{"compound": "(112̄0)-oriented Ba₃CaRuO₆ surface", "space_group": "R3̄c", "system": "terminated by 2 Ba, with 2 O beneath, from the bulk band edges", "method": "DFT-HSE06", "remark": "The ionisation energy lies outside the usual range, so it may be wrong", "ionisation energy [eV]": 2.54}
{"compound": "double perovskite barium indium niobate", "system": "W(Nb)", "method": "r²SCAN with HSE06 band edges", "remark": "further charges may be stable", "number of unpaired electrons in the +1 charge state": 0.00, "number of unpaired electrons in the 0 charge state": 1, "number of unpaired electrons in the -1 charge state": 2}